Calculations on Al4Cu5Ni (Cm) with DFT-PBEsol yield a bulk modulus K of 135 GPa.
Calculations on Cu2In2TeSeS2 (P1) with DFT-PBEsol yield an excess enthalpy over a mechanical mixture of P1 CuInSeS and P1 CuInTeS of 4.615 meV/atom.